Computed values

When the (001) facet of ordered Cd$_{0.25}$Zn$_{0.75}$Se [#38] (top layer a half layer of CdZn, then Se, from the bulk band edges) is calculated with hybrid DFT (HSE06), the electron affinity is 3.65 eV.
We ran hybrid DFT (HSE06) on the (112) surface of Ti2Pt2GaSb [I-42d] (ending in Ti over Ti and 2 Pt, from the bulk band edges) and found that its ionization potential is 4.19 eV.
We ran r2SCAN+rVV10 on the (001) facet of BiN$_{2}$F$_{3}$ [#11] (top layer N, then N and 2 F) and found that its outer atoms move out from slab middle (N) is 0.37 Å.
We ran r2SCAN+rVV10 with HSE06 band edges on a sulfur-site vacancy in Ag$_{2}$HgGeTe$_{3}$S [#8] (in the growth limit that most favours this defect) (remark: further charges may be stable) and found that its formation energy with Fermi level in mid gap is 1.13 eV.
When the (101) facet of magnesium indium bromide (MgInBr$_{3}$) [#62] (top layer Br, then In) is calculated with r2SCAN+rVV10, the filled surface states above valence top is 0.13 eV and the tensile surface stress averaged over directions is 0.2 N/m.
When rhombohedral YOF [#166] is calculated with r2SCAN with HSE06 band edges, the p type limit above valence band is 1.86 eV.
We ran r2SCAN with HSE06 band edges on lisiguangite (BiCuPtS$_{3}$) and found that its p type limit above valence band is -0.39 eV and its n type limit below conduction band is -0.13 eV.
When hydrogen in an interstitial position in thallium copper tantalum sulfide (Tl$_{3}$Cu$_{3}$Ta$_{2}$S$_{8}$) [#5] (in the growth limit that most favours this defect) is calculated with r2SCAN+rVV10 with HSE06 band edges, the formation energy with Fermi level in mid gap is 1.65 eV.
When potassium on the barium site in intermetallic BaMg$_{2}$Bi$_{2}$ [#164] is calculated with DD-RSH-CAM, the transition level above valence band (0/-1) is 0.02 eV and the transition level below conduction band (0/-1) is 1.21 eV.
When the (001) facet of yttrium palladium silicide (Y$_{2}$Pd$_{5}$Si$_{2}$) [#123] (top layer 2 Pd, then Si) is calculated with DFT (r2SCAN), the work function is 4.20 eV.
When niobium molybdenum sulfide (NbMoS$_{4}$) [#35] is calculated with r2SCAN+rVV10, the formation energy is -1.09 eV per atom.
When a neutral barium-site vacancy in barium gallium oxide (BaGa$_{4}$O$_{7}$) [#176] (Ba-rich regime) is calculated with DFT (r2SCAN), the unrelaxed formation energy is 11.32 eV and the change of net moment is 2 μB.
When the (101) facet of ordered Hf$_{0.875}$Zr$_{0.125}$O$_{2}$ [#119] (top layer 2 O, then 2 O and 4 Hf, from the bulk band edges) is calculated with hybrid DFT (HSE06), the ionization potential is 8.23 eV.
We ran DFT (r2SCAN) on the (0001) facet of scandium iron germanide (ScFe$_{6}$Ge$_{4}$) [#166] (top layer Ge, then 3 Fe) and found that its tensile surface stress averaged over directions is 3.6 N/m.
When the (100) facet of Sr$_{2}$Pb$_{2}$EuCu$_{3}$O$_{8}$ [#123] (top layer Pb$_{2}$Cu$_{2}$O$_{4}$, then Sr$_{2}$EuCuO$_{4}$) is calculated with DFT (r2SCAN), the work function is 4.35 eV.
When the (0001) facet of calcium gallium nitride (Ca$_{6}$GaN$_{5}$) [#193] (top layer a half layer of Ca, then GaN$_{3}$, from the bulk band edges) is calculated with DFT (r2SCAN) (remark: The ionisation energy lies outside the usual range, so it may be wrong), the ionization potential is 1.69 eV.
We ran DFT (r2SCAN) on the (11$\bar{2}$0) facet of Nd$_{3}$CuGeS$_{7}$ [#173] (top layer a half layer of Cu$_{2}$Ge$_{2}$S$_{2}$, then 2 S) (remark: 4f levels left out) and found that its filled surface states above valence top is 0.26 eV and its tensile surface stress averaged over directions is 1.4 N/m.
When aluminum on the silicon site in Na$_{2}$MgSi$_{5}$O$_{12}$ clinopyroxene (2f site at (0.5, 0.85, 0.25)) is calculated with hybrid DFT (HSE06) (remark: further charges may be stable), the transition level above valence band (0/-1) is 0.65 eV and the transition level below conduction band (0/-1) is 6.35 eV.
When lithium on the zinc site in ordered Cd$_{0.8}$Zn$_{0.2}$Te [#160] is calculated with hybrid DFT (HSE06), the transition level above valence band (0/-1) is 0.06 eV and the transition level below conduction band (0/-1) is 1.51 eV.
When the (10$\bar{1}$) facet of GeAsTe$_{3}$ [#11] (top layer Te, then Te and Ge) is calculated with r2SCAN+rVV10, the surface energy is 0.22 J/m².
We ran hybrid DFT (HSE06) on a defect pair of titanium on the hafnium site and strontium on the hafnium site in monoclinic HfO$_{2}$ [#14] and found that its transition level above valence band (-2/-3) is 4.42 eV and its transition level below conduction band (-2/-3) is 1.26 eV.
We ran r2SCAN with HSE06 band edges on nitrogen on the oxygen site in Sr$_{2}$CuO$_{2}$Br [#166] (in the growth limit that most favours this defect) and found that its formation energy with Fermi level at valence band top (charge +1) is 2.54 eV, its formation energy with Fermi level at valence band top (charge 0) is 3.59 eV and its formation energy with Fermi level at valence band top (charge -1) is 5.97 eV.
We ran DFT (r2SCAN) on the (101) facet of barium aluminum silicide (BaAl$_{2}$Si$_{2}$) [#62] (top layer Si, then Ba) and found that its work function is 3.10 eV.
When antimony on the tin site in tin oxide (SnO) [#31] is calculated with r2SCAN+rVV10 with HSE06 band edges, the transition level above valence band (+1/-1) is 1.70 eV and the transition level below conduction band (+1/-1) is 0.38 eV.